a calculation of the electrons' pair interaction (RPA screening on LDA's bands, with Morel-Anderson retardation) gives YScSe2 (R-3m) a Morel–Anderson pseudopotential for 25 meV phonons of 0.11.